Calculated properties

AgGe<sub>2</sub>Te<sub>3</sub> in Immm, neutral V<sub>Ge</sub>; r2SCAN+rVV10; change of the net moment by a vacancy: 0.00 μB
InSnSe<sub>3</sub> in P-31m; r2SCAN+rVV10; bulk modulus: 30 GPa
alpha-zinc metaphosphate in C2/c; r²SCAN; net moment: 0.00 μB per atom
Cd<sub>3</sub>ZnS<sub>4</sub> (100) surface in P-43m; r²SCAN; surface energy: 0.66 J/m²
Ba<sub>2</sub>YAg<sub>5</sub>S<sub>6</sub> in C2/m; r²SCAN; volume: 23.3 Å³ per atom
Cu<sub>2</sub>ZnSiTe<sub>2</sub>Se<sub>2</sub> (100) surface in Fmm2; r2SCAN+rVV10; surface energy: 0.65 J/m²
SrIn2O4 in Pnma, Ag on In's site; the study of a defect (r2SCAN, against HSE06's band edges); defect's formation energy in mid-gap, under the growth that favours it: 1.73 eV
BaLa2Te3 in P-3m1; r2SCAN+rVV10; shear modulus: 24 GPa; Young's modulus: 62 GPa
Ti<sub>3</sub>GaC<sub>2</sub> MAX phase, Zn<sub>i</sub>; r²SCAN; binding energy of one added Zn atom: -0.58 eV; voltage for one added Zn atom: -0.29 V; volume that one added Zn atom takes up: 10.1 Å³; change of the cell's net moment with one Zn atom added: 0.00 μB
SrBi<sub>2</sub> (011) surface in P2<sub>1</sub>/m; r²SCAN; work function: 4.02 eV
Ti<sub>5</sub>GaSb<sub>2</sub> (321) surface in I4/mcm; r²SCAN; work function: 4.11 eV
orthorhombic zinc silicon nitride, face: (0 1 0); a search for surface states (r2SCAN) (remark: may differ on a face or cut of like energy); computed part of the gap that surface states fill: 0.78 eV; computed reach of filled surface states into the gap: 0.37 eV; computed reach of empty surface states into the gap: 0.41 eV